Calculated properties

We ran r2SCAN on an atomically thin sheet of TaMoS2Se2 (P2/m, monoclinic) (thickness 1 layer) and found that its DOS near EF (about ±0.2 eV) is 0.467 states/eV per atom.
When a Rh substitutional on Mg in akimotoite (MgSiO3) (R-3, rhombohedral) (1 out of 14) is calculated with r2SCAN, the substitution energy E_sub is 6.7 eV.
We ran PBEsol on Sr3RuC4 (C2/m, monoclinic) (remark: without LO-TO splitting) and found that its top zone-centre optical mode is 1667 1/cm.
When LaYAu4 (P4/mmm, tetragonal) is calculated with PBEsol, the bulk modulus is 101 GPa.
When Na2Li2ZrO4 (C2/m) is calculated with AM05 (remark: doubtful: it includes the strain energy of another functional's geometry), the formation enthalpy is -2.3 eV atom⁻¹.
When GaAl2NP2 (Imm2, orthorhombic) is calculated with PBEsol, the bulk modulus is 105 GPa.
We ran r2SCAN on La6PSb5 (C2/m, monoclinic) and found that its DOS near EF (about ±0.4 eV) is 0.139 states/eV per atom.
We ran r2SCAN on an Al substitutional on Zn (site 2 of 4) in CdZn2O3 (Pm, monoclinic) (1 out of 8) and found that its lattice parameter a is 5.850 Å, its b lattice parameter is 3.289 Å, its lattice constant c is 8.147 Å, its mean distance between the dopant and its 4 nearest neighbours is 1.792 Å and its ΔV_atom/V_atom is -0.568 %.
We ran rVV10 on a neutral Se vacancy (site 7 of 7) in In4Ga4Se7Te (P1) (32-atom cell, from the pure elements) and found that its E_f is 2.2 eV.
We ran LDA on NbRuN (P4/nmm) and found that its DOS near EF (about ±0.4 eV) is 0.704 states/eV per atom.
We ran r2SCAN on MgSc2In (Pmmm, orthorhombic) and found that its DOS near EF (about ±0.2 eV) is 0.830 states/eV per atom and its average vF is 2.740 10⁵ m/s.
When CaMnIrO4 (P2/m) is calculated with rSCAN, the DOS near EF (about ±0.4 eV) is 0.198 states/eV per atom, the spin polarization near the Fermi level is 69.15 % and the largest local magnetic moment (spin contribution) is 3.727 μB.
We ran r2SCAN on a (11-20) slab of TaV3Ga2C2 (P3m1, trigonal) (film 5.9 angstroms in thickness) and found that its mean NN distance is 2.127 Å, its film thickness measured between the outermost atomic centers is 4.606 Å and its minimum interatomic distance is 1.914 Å.
We ran HISS on Au substituting for Cu in CuNb2O6 (P-1) (1 in 4) (remark: not the ground state) and found that its calculated energy gap between occupied and unoccupied states is 2.924 eV, its net spin magnetic moment per cell is 2 μB and its largest local magnetic moment (spin contribution) is 0.806 μB.
When a Na substitutional on Te in α-TeO2 (P4_12_12, tetragonal) (12.5% Na doping) is calculated with r2SCAN, the mean distance between the dopant and its 4 nearest neighbours is 2.342 Å and the ΔV_atom/V_atom is -4.913 %.
When a Sc substitutional on Y in MgYAu4Zn2 (R-3m, rhombohedral) (1 out of 4) is calculated with HISS, the DOS near EF (about ±0.4 eV) is 0.288 states/eV per atom.